Calculations on a neutral As-site vacancy (VAs) (site 1 of 2) in Ga6PAs5 (space group P31m) (36-atom cell) with r²SCAN+D3(BJ) (remark: doubtful) yield a total magnetic moment per cell of 0.250 μB and a largest atomic spin magnetic moment of 0.033 μB.

With rev-vdW-DF2, we obtain for MnCuSn2S6 (space group Pm) a formation energy from the elements of -0.4 eV per atom.

Calculations on the (100) face of BaLaNO (space group Pca21) (11.1 Å film) with HISS yield a calculated band-gap energy of 1.6 eV.

With PBEsol, we obtain for neutral antisite Ge on the Te sublattice (GeTe) (site 2 of 2) in Sc8Ge3BiTe4 (space group R-3m) (32-atom cell) an electronic DOS in a window of about ±0.4 eV centered on the Fermi energy of 0.275 states/eV per atom.

With PET-OMAD-S (machine-learned potential), we obtain for SrPdSi3 (space group I4mm) an average volume per atom of 18 A^3/atom.

Calculations on a 2D sheet of Cu2HfSe3 (space group P21/m) (2 layers) with HLE17 yield an E_vac − E_CBM of 5.6 eV.

Calculations on Hf3Ni4As4 (space group P1) with HSE06 yield an electronic DOS in a window of about ±0.4 eV centered on the Fermi energy of 0.162 states/eV per atom.

With HSE06, we obtain for a neutral Sn self-interstitial (Sn_i) in SnZnO2 (space group P-1) (32-atom cell) a maximum change in position of a host atom of 1.180 Å.

Calculations on Al on the In site (AlIn) (site 2 of 3) in In5GaN6 (space group P2) (1 in 10) with vdW-DF (remark: doubtful: it includes the strain energy of another functional's geometry) yield an energy of substitution of -2.7 eV.

With HSEsol, we obtain for a 2D sheet of ordered W0.5Mo0.5S1.5Se0.5 (space group C2/m) (2 layers) a calculated band-gap energy of 1.8 eV.

With PET-OMat-S (machine-learned potential), we obtain for ordered CdS0.5Se0.25Te0.25 (space group Amm2) a formation energy from the elements of -0.6 eV per atom.

With HSE06, we obtain for Sb substituting for Cd in zinc-blende CdS (space group F-43m) (1 in 16) (remark: doubtful: it includes the strain energy of another functional's geometry) an energy of substitution of 3.5 eV.

With PET-MAD-S 1.6 (machine-learned potential), we obtain for RbLi2F3 (space group I4/mmm) a minimum optical phonon frequency ω_min at the Γ point (imaginary modes negative) of 114.0 1/cm.

With HSE06, we obtain for the (010) face of HfGe (space group Cmcm) (10.0 Å film) a workfunction of 3.7 eV.

With r²SCAN+SOC, we obtain for a neutral Rh self-interstitial (Rh_i) in La2RhGe (space group Amm2) (24-atom cell) an electronic DOS in a window of about ±0.4 eV centered on the Fermi energy of 0.687 states/eV per atom.

With MS0, we obtain for ordered CsRbTe0.5S0.5Se2 (space group Cm) a formation energy from the elements of -0.9 eV per atom.